Computed values

## TiSnS2Se2, substitutional Bi impurity at the Sn site (BiSn) in a sheet, 16.7% Bi-doped
DFT-LDA results
work function: 6.09 eV

## ordered ScIn0.5Al0.5O3 (space group R3), substitutional Sn impurity at the In site (SnIn), substituted fraction x = 1/4
GGA-PBE results
substitution energy: 1.49 eV

## ordered In0.5Ga0.25Al0.25As (space group Cm)
GGA-PBE results
volume: 26.4 Å³ per atom

## RuNiAl2 (space group P4/mmm)
GGA-PBEsol results
elastic constant C13: 127.3 GPa
elastic constant C33: 334.1 GPa
elastic constant C44: 115.5 GPa